With mTASK, we obtain for the NiPt₂CoFe₂(110) surface (space group P4mm) (slab thickness = 5.6 Å) a density of states within about 0.2 eV of the Fermi level of 0.687 states/eV per atom and a largest spin moment on one atom of 3.637 μB.
With r²SCAN, we obtain for a film, in (100) orientation, of AuPdLaGe₂ (roughly 9 angstroms thick, using the ordered phase's crystallographic axes, outermost gold atoms replaced by silver) a density of states within about 0.2 eV of the Fermi level of 0.546 states/eV per atom.